Compound; Space group; Case; Method; Remark; Result
4H-silicon carbide; P63mc; defect pair of antisite Si on the C sublattice and substitutional Mg on the Si site, 4H polytype, charge 0, on the Si site with 4 C at 1.88 to 1.89 Å and the C site with 4 Si at 1.89 Å, atom: Mg with 4 C at 2.02 to 2.25 Å and 4 Si at 2.44 to 2.55 Å, part of the defect; PBEsol ΔSCF on r2SCAN geometries; "such values missed their lab check, which had only other elements; the frozen core may make Mg's shifts 10 to 20% too large"; Mg 2p core-level shift with respect to Mg_Si in the -2 charge state 1.41 eV
wurtzite gallium nitride; -; defect pair of substitutional Sn on the Ga site and substitutional Mg on the Ga site, charge 0, atom: Mg with 4 N at 2.01 to 2.06 Å, part of the defect; r2SCAN ΔSCF; "such values missed their lab check, which had only other elements; the frozen core may make Mg's shifts 10 to 20% too large"; "Mg 2p core-level shift with respect to Mg_Ga in the -1 charge state 0.43 eV; Mg 2p BE shift due to initial-state effects, relative to the Mg-on-Ga defect at q = -1 0.44 eV; final-state screening term in ΔEB(Mg 2p) relative to Mg_Ga(q = -1) -0.01 eV"